Calculated properties

## low-density non-crystalline InGaZnO4 (mass density 5.24 g/cm³), 10 O atoms (those within 4 Å of the defect) at an O vacancy (charge +2; the missing O was bonded to 1 In and 3 Zn; nearest metals In at 2.2 Å, Zn at 2.3 Å, Zn at 2.4 Å, Zn at 2.5 Å and Ga at 3.6 Å)
r²SCAN results
remark: not checked against measurements; a learned potential made the glass; includes a lasting rearrangement of the glass; without the cell's charged background, about 0.2 eV higher per unit of positive charge
initial-state contribution to the mean oxygen 1s binding-energy shift from the same atoms in the absence of the defect: 0.26 eV